Simulation summary

- alpha-quartz SiO2 (#154), Ge–O defect pair (Ge(Si)–O(i)), charge +2, C1 symmetry, local vibrational mode: the only one, mainly a stretch of O-O: RPBE at r²SCAN's lattice (remark: its lab check passed, but had no case like this) harmonic frequency ω 1376 cm⁻¹